Simulation summary

Formula & Symmetry & Method & Remark & Energy of mixing ΔE_mix (reference states: CaSc2O4 and SrSc2O4, both in space group Fd-3m) [meV atom⁻¹] \\
\hline
SrCaSc4O8 & F-43m & LDA & doubtful: it includes the strain energy of another functional's geometry & 3.592 \\